Computed values

HSE06 ΔSCF on r2SCAN+rVV10 geometries gives a Ga atom (bonded to 3 C, and to O of the surface) of intact adsorbed GaEt3 on bare monoclinic-phase HfO₂ (1̄11) substrate (at a coverage of 0.76/nm²) (remark: its lab check passed, but had no case like this; its calibration, in a metal, may not carry over) a core-level Ga 2p3/2 binding energy (from the vacuum level of the adsorbate-free surface, calibrated to one measured line) of 1121.07 eV.
rev-vdW-DF2 gives cyclo[C(CC)CCHCHCHCH] adsorbed on Ru(10-15) a net Bader charge on the adsorbate of -1.28 e, a work function change on adsorption (one adsorbate per 1.35 nm²) of -0.40 eV and a highest harmonic wavenumber of the adsorbate of 3088 cm-1.
r²SCAN gives an O atom (bonded to 3 In and 1 Ga; to 2 In and 1 Ga without the defect; 2.76 Å from the defect) at an O vacancy holding two H (charge 0; as two H on metals; the missing O was bonded to 2 In, 1 Ga and 1 Zn; nearest metals Ga at 1.8 Å, In at 2.2 Å, In at 2.3 Å, Zn at 2.3 Å and In at 3.6 Å) in amorphous InGaZnO₄ quenched at 270 K/ps (remark: not checked against measurements; a learned potential made the glass; with the core hole its sign may differ) an initial-state O 1s binding-energy shift (relative to its element's mean in the defect-free film) of -0.38 eV and an initial-state O 1s binding-energy shift (relative to the same atom without the defect) of -0.07 eV.
HSE06-D3(BJ)//r2SCAN+rVV10 with a CCSD(T) cluster correction predicts that the etch step F2(g) → F (near the surface, with no covalent bond to it) + F (on the site's own Si), with none of the surface's bonds parted, where F isn't free, but shares its unpaired electron with O, 2.1 Å away (the first reaction of F2 near the Si-O back bond of (*O)3SiF) on α-cristobalite SiO2(101) with 4.9 single silanols per nm² (1.63 nm² cell) (remark: not checked against measurements) has an adsorption energy before reaction (negative if bound) of -0.09 eV.
PBE0-D3(BJ) on r2SCAN+rVV10 geometries predicts that the reaction Si-O + H2O → Si-OH + H-O of one molecule with one Si-O bond in amorphous phase of La₂Si₂O₇ (at one 1.59 Å bond of the attacked SiO4 unit, selected for low transition-state energy, the leaving O bound to 1 Si and 2 La at 105° and 141° from the bond) (remark: a learned potential made the glass) has a calculated gap of the cell at Γ (before the molecule comes) of 6.96 eV and a calculated gap of the cell at Γ (with the molecule beside it, before it reacts) of 6.91 eV.
PBE0-D3(BJ) gives gaseous PH2Ph (remark: a structure keeps a stray imaginary mode) a P-H distance (centre to ligand) of 1.421 Å, a P-C distance (centre to ligand) of 1.834 Å, an intrinsic atomic orbital charge on the central P of 0.17 e and a Bader charge on the central P of 1.54 e.
r2SCAN+rVV10 gives one Ti atom on a free-standing octahedral (1T) PtSe₂ monolayer missing one Se atom from its upper face (as adsorbed, bottom-side approach) a Bader charge of Ti of 1.36 e, a Hirshfeld moment of Ti of 1.16 μB, a net spin moment of 4 μB, a shortest Ti-Se distance of 2.37 Å and a shortest Ti-Pt distance of 2.90 Å.
PBEsol predicts that Yb-substituted wurtzite GaN (25% cation-site substitution) (zero pressure, one Ga₃₆Yb₁₂N₄₈ SQS, single-domain state) (remark: not checked against measurements) has an elastic constant C11 of 262 GPa, an elastic constant C12 of 129 GPa, an elastic constant C13 of 114 GPa, an elastic constant C33 of 241 GPa and an elastic constant C44 of 70 GPa.
transition-state theory on r2SCAN+rVV10 gives the reaction [C5H7O2]* + WF6 → F* + [C5H7O2]WF5 at a full inhibitor layer of acetylacetone (enol) (bound by Hacac + NH2* → C5H7O2* + NH3; 3.4 per nm²), less one molecule per cell, on amorphous Si₃N₄, surface groups: 4.3 NH₂/nm² + 4.3 NH/nm² (1.16 nm² slab cell, gas phase at 10 Pa) (remark: not checked against measurements; from a constrained structure, not a true saddle; its edge-sharing tetrahedra may be unusually reactive; one patch of a glass that a learned potential made; the slab has a lower form; with estimated vibrations) a log10 of the net rate per site in s⁻¹, ignoring competing reactions (250 °C) of -18.7, a log10 of the net rate per site in s⁻¹, ignoring competing reactions (400 °C) of -14.3 and a log10 of the net rate per site in s⁻¹, ignoring competing reactions (550 °C) of -11.5.
PBE0-D3(BJ) predicts that gaseous Hf(NMe2)3(OH) has a dipole moment of 0.73 D, a HOMO energy of -5.86 eV, a calculated HOMO-LUMO gap of 5.53 eV, a zero-point energy of 671.5 kJ/mol, a standard entropy at 298 K of 585 J/(mol K) and a harmonic wavenumber of the strongest infrared band of 2965 cm-1.
LAK on r2SCAN geometries gives an O atom (bonded to 3 In; 2.96 Å from the defect) at an O vacancy holding one H (charge +1; as H on metal; the missing O was bonded to 4 In; nearest metals In at 2.2 Å, In at 2.2 Å, In at 2.4 Å, In at 2.6 Å and In at 3.6 Å) in In₂O₃ (amorphous) (remark: such values missed their lab check; a learned potential made the glass; includes a lasting rearrangement of the glass) a quadrupole coupling C_Q of ¹⁷O of 2.81 MHz.
HSE06 predicts that an N dangling bond (backed by three Ga) with added H near the interface of SiO2 on GaN(1-100) (located in GaN, interface 1 at a distance of 1.0 Å) (remark: one site in one model; a lower structure may be missing; not checked against measurements) has a binding energy (positive if bound) relative to interstitial H 5.7 Å into the GaN (Fermi level at the VBM of GaN) of 2.07 eV, a binding energy (positive if bound) relative to interstitial H 5.7 Å into the GaN (Fermi level at mid-gap of GaN) of 3.48 eV and a binding energy (positive if bound) relative to interstitial H 5.7 Å into the GaN (Fermi level at the CBM of GaN) of 2.59 eV.
r2SCAN+rVV10//rev-vdW-DF2 predicts that the SiH₂OH* → SiH₂* + OH* step on ruthenium/silicon-terminated CsCl-type RuSi(110) (remark: the same calculation in rev-vdW-DF2 missed its lab check; the saddle is mainly another motion than the bond's breaking) has an activation barrier from the adsorbed reactant of 1.49 eV.
r2SCAN+rVV10 gives Zr-doped Pca21 HfO₂, 50% of cation sites, with (010)-layered dopants occupying adjacent cation planes in sequence (uniform switching with interconversion of polar and spacer layers, Hf₁₆Zr₁₆O₆₄ supercell, no external stress) a mean travel of the anions relative to the cations of 0.574 Å and an effective charge of an anion over its travel of -1.96 e.
ωB97M-V/C-PCM//B3LYP-D4 gives Si–F bond cleavage in Si(OH)₃-F by NH₃ in aqueous solution (microsolvated by 3 extra waters, 1 mol/L etchant, associative route) (remark: this method missed its lab check) a Gibbs energy barrier at 25 °C (largest rise from the reactants or any minimum reached first) of 74.6 kJ/mol and a log10 of the Eyring rate per bond in s⁻¹ (25 °C, 1 mol/L of etchant) of -0.3.
ωB97X-D3(BJ) gives gaseous Mo(acac)2⁻ (quartet, rearranged, anion of: bis(acetylacetonato)molybdenum) (remark: a ground state's spin is unsure) a shortest Mo-O distance of 2.005 Å.